Calculated properties

With hybrid DFT (HSE06), we obtain for a neutral vacancy on the Ag sublattice in Ag₄Au₅ in I4/mmm (27-atom supercell, Au-rich conditions) (remark: doubtful: it includes the strain energy of another functional's geometry) a defect formation energy of 0.6 eV.
With SevenNet-l3i5 (machine-learned potential), we obtain for GaGeMn₄ in Cmcm a shear modulus (Hill average) of 24.75 GPa, a Young's modulus (Hill average) of 66.53 GPa, a highest zone-centre vibration of the computed cell of 307.9 cm⁻¹, a Poisson's ratio (Hill average) of 0.344, a longitudinal speed of sound in a polycrystal of 3.744 km/s and a transverse speed of sound in a polycrystal of 1.826 km/s.
With r2SCAN+rVV10, we obtain for the Mg₂NiO₃(112̄0) surface in P3̄m1 (thickness t = 6.0 Å) a net moment of 0.3 μB/atom.
With BEEF-vdW, we obtain for the Co₂Fe₃(001) surface in I4/mmm (thickness t = 21.1 Å) a net moment of 2.3 μB/atom.
With mBJ, we obtain for CuMoO₈WY in P1 a hole mass (harmonic mean over directions) of 2.697 m_e.
Calculations on the DyIn₂Ni(001) surface in Cmcm (thickness t = 3.7 Å) with WC yield a net moment of 1.1 μB/atom.
With r2SCAN+SOC, we obtain for the (001) surface of UTcC2 in Pnma (11.0 Å film) a density of states within about 0.2 eV of the Fermi level of 1.353 states/eV per atom.
Calculations on the (0001) surface of Co3PtNi3 in P63/m (8.2 Å film) with r2SCAN+rVV10 (remark: doubtful: it includes the strain energy of another functional's geometry) yield a surface energy of 2.4 J/m2.